Simulation summary

| Crystal | System | Method | Remark | Fermi level, counted upwards from the conduction band minimum, at which the ion takes two electrons and parts into a neutral O vacancy and a distant ion (charge +1) [eV] |
|---|---|---|---|---|
| substitutional chlorine impurity (Cl_O) in amorphous InGaZnO4 prepared by melt quenching at 3 K/ps | parent site O, CN = 3: Ga (1.87 Å), Zn (2.06 Å), In (2.12 Å) | DD-PBE0 | a learned potential made the glass; not checked against measurements; one site in one model | 0.31 |